According to hybrid DFT (HSE06), the strontium-tungsten pair (Sr$_\text{Hf}$–W$_\text{Hf}$) in monoclinic hafnium dioxide (space group P2$_1$/c) (charge -1, spin 1/2, about C1 symmetry, nucleus: O with 1 W at 1.91 Å, 1 Hf at 2.07 Å and 1 Sr at 2.46 Å, 1.91 Å from the atom with the most spin) (remark: the sign means little, as η is near 1) has a ¹⁷O nuclear quadrupole coupling e²Qq/h of -3.30 MHz and a nuclear quadrupole coupling asymmetry η of 0.94.
According to hybrid DFT (HSE06), platinum on the aluminum site in alpha-aluminium oxide (charge 0, spin 1/2, about C1 symmetry, nucleus: O with 4 Al at 1.82 to 2.01 Å, 4.26 Å from the atom with the most spin) (remark: the sign means little, as η is near 1) has a ¹⁷O nuclear quadrupole coupling e²Qq/h of 2.17 MHz and a nuclear quadrupole coupling asymmetry η of 0.96.